## CGeSi4 in P-1, (110) surface plane, 13.8-Å-thick slab
WC results
remark: doubtful: it includes the strain energy of another functional's geometry
specific surface energy: 1.92 J/m²

## HfSi in P63/mmc, (11-20) surface plane, 7.5-Å-thick slab
GGA-PBE results
average nearest-neighbor distance: 2.647 Å
separation of the film's two opposite outermost atomic planes: 5.712 Å
minimum interatomic distance: 2.628 Å